DFT results

* ZnO (zinc(II) oxide), Pt_Zn, spin magnetic moments of 1 and 0 μB in charge states +1 and 0, respectively: HSE06 + one-dimensional multiphonon theory (remark: the spin is unsure; from an extrapolated curve; such values missed their lab check badly, and real capture can be far faster) direct multiphonon capture cross-section at 300 K (hole capture at charge 0) 1.6e-18 cm², direct multiphonon capture cross-section at 150 K (hole capture at charge 0) 3.9e-19 cm², direct multiphonon capture cross-section at 450 K (hole capture at charge 0) 4.1e-18 cm², direct multiphonon capture coefficient at 300 K (hole capture at charge 0) 1.4e-11 cm³/s, activation energy of the capture cross-section near 300 K (hole capture at charge 0) 0.06 eV